Simulation summary

Calculations on Li2MnVO4 (space group Pc) with r2SCAN+U yield a largest local moment of 4.12 Bohr magnetons, a magnetization of 0.00 T and an energy change from FM to the most stable non-FM ordering of -10 meV per magnetic atom.
With r2SCAN+rVV10, we obtain for GdPtCu₄ (space group F4̄3m) a largest local moment of 7.10 Bohr magnetons, a magnetization of 1.03 T, an abs(P(E_F)) of 21 % and an energy change from FM to the most stable non-FM ordering of 23 meV per magnetic atom.
With r2SCAN, we obtain for ScCo₂Al (space group Fm3̄m) (remark: the magnetic order is undecided) a largest local moment of 0.64 Bohr magnetons, a magnetization of 0.00 T, an abs(P(E_F)) of 0.0 % and an energy change from FM to the most stable non-FM ordering of -1 meV per magnetic atom.